Simulation summary

| Formula | System | Theory | Remark | Migration energy of the Ta–vacancy pair on Rh sites along [-101] [eV] | Migration energy of the Ta–vacancy pair on Rh sites along [1-21] [eV] |
|---|---|---|---|---|---|
| diffusion of Ta along the coincidence interface between Rh(111) and N-terminated TiN(111) | surface cell ratio 16:13, misorientation 13.9°, ε1 = -0.4% and ε2 = -0.4% in TiN | RPBE | the same calculation in r2SCAN missed its lab check; an idealized interface | 2.21 | 2.21 |